DFT results

Task: estimate the PET-MAD-S 1.6+D3(BJ) (machine-learned potential) result for ordered In₁.₅Ga₁.₅N₂As (space group P3m1, No. 156) (remark: without LO-TO splitting).
Answer: highest Γ-point phonon frequency 659 1/cm